LAK ΔSCF on r²SCAN geometries gives an N atom (bonded to 1 H at 1.04 Å and 3 Ti at 2.14 to 2.16 Å; bonded to the added H; 4.2 Å into the electrode from the electrode's other outer plane) at interstitial H (3.6 Å into the electrode from the electrode's outer plane) in a stack of amorphous Al2O3 between TiN(001) electrodes (remark: atoms' shifts narrowly missed their lab check; one small model of the interface; the stack has a lower, rebuilt form) a N 1s XPS peak position in binding energy (EF = 0, calibrated to one measured peak) of 397.98 eV and a N 1s XPS chemical shift from the mean line of the electrode interior in the defect-free stack of 0.92 eV.
LAK ΔSCF on r²SCAN geometries gives an added N atom (bonded to 4 W at 1.90 to 2.17 Å; in the electrode's outer plane that the polarization points towards) at interstitial N (in the electrode's outer plane that the polarization points towards) in a stack of orthorhombic Hf0.5Zr0.5O2 between W(001) electrodes with 6.0 more O per nm² (remark: atoms' shifts narrowly missed their lab check; one small model of the interface; the stack has a lower, rebuilt form; atoms move off their sites; the oxide's binding energies are probably too high) a N 1s XPS peak position in binding energy (EF = 0, calibrated to one measured peak) of 397.39 eV.
r²SCAN ΔSCF on r²SCAN+rVV10 geometries predicts that an N atom (in C4H10N; bonded to 2 C, and to 2 Zn of the surface) of the adsorbed product of the step SiH2(NEt2)2 → SiH2(NEt2)* + NEt2* on clean wurtzite ZnO(10-10) (adsorbate coverage of 0.75 per nm²) (remark: its lab check passed, but had no case like this; the product may have lower forms) has an EB(N 1s) (adsorbate-free surface E_vac = 0, calibrated to one experimental line) of 403.13 eV.
r²SCAN ΔSCF on r²SCAN+rVV10 geometries gives an N atom (bonded to 2 C and Si, and to Si of the surface) of intact adsorbed SiH3(NEt2) on clean NiSi(010) slab (Miller indices referred to the Pnma cell with b shortest) (adsorbate coverage of 0.89 per nm²) (remark: its lab check passed, but had no case like this; the thin slab distorts; the surface is metastable, as it has a lower form) a BE(N 1s) relative to the Fermi edge with single-line experimental calibration of 399.85 eV.
r²SCAN ΔSCF on r²SCAN+rVV10 geometries predicts that an N atom (in a molecule with no bond to the surface; bonded to 2 C and Si; accepting an H bond from O) of intact adsorbed SiH3(NMe2) on α-cristobalite SiO2(101) with 4.9 single silanols per nm² (coverage 0.61 per nm²) (remark: its lab check passed, but had no case like this) has an EB(N 1s) (adsorbate-free surface E_vac = 0, calibrated to one experimental line) of 404.77 eV.
RPBE ΔSCF on r²SCAN+rVV10 geometries gives an N atom (bonded to H and 2 C, and to Ta of the surface) of intact adsorbed HNMe2 on clean cubic TaN(100) in a distorted geometry (adsorbate coverage of 0.65 per nm²) (remark: its lab check passed, but had no case like this; the thin slab distorts; the surface is metastable, as it has a lower form; the slab is probably too thin, so it may be 0.4 eV off) a BE(N 1s) relative to the Fermi edge with single-line experimental calibration of 401.14 eV and a N 1s chemical shift referenced to the substrate's own N 1s line of 2.69 eV.
HSE06 ΔSCF on r²SCAN+rVV10 geometries predicts that an N atom (in C4H12N2Sn; bonded to 2 C and Sn; one of 2 alike) of the adsorbed product of the step O-H* + O-Sn(NMe2)3* → (O)2Sn(NMe2)2* + HNMe2 (earlier: Sn(NMe2)4 binds at O-H and loses NMe2 as HNMe2) on hydroxylated (010) surface of β-Ga2O3 with OH densities of 5.8 nm⁻² (terminal) and 5.8 nm⁻² (bridging) (adsorbate coverage of 0.73 per nm²) (remark: its lab check passed, but had no case like this; the product may have lower forms) has an EB(N 1s) (adsorbate-free surface E_vac = 0, calibrated to one experimental line) of 402.43 eV.
HSE06 ΔSCF on r²SCAN+rVV10 geometries gives a surface N atom (bonded to 2 H and Si, and to Si of the adsorbate; 0.1 Å above the adsorbate-free surface's top heavy atom) beside intact adsorbed SiF4 on NH2- and H-passivated Si(100)-2×1 (one of each per dimer, NH2 lining one side of the row and H the other) (adsorbate coverage of 0.85 per nm²) (remark: its lab check passed, but had no case like this) an EB(N 1s) (adsorbate-free surface E_vac = 0, calibrated to one experimental line) of 403.92 eV.